Simulation summary

formula; symmetry; method; shear modulus (Hill average) [GPa]; Young's modulus (Hill average) [GPa]; elastic constant C11 [GPa]; elastic constant C12 [GPa]; elastic constant C13 [GPa]; elastic constant C33 [GPa]
Ir2CuZn; P4mm, No. 99; PET-MAD-S 1.6 (machine-learned potential); 95.05; 244.5; 378.6; 94.49; 155.3; 201.9
BaPt3; R-3m, No. 166; MACE-MPA-0 (machine-learned potential); 29.90; 79.74; 217.1; 73.96; 10.37; 134.5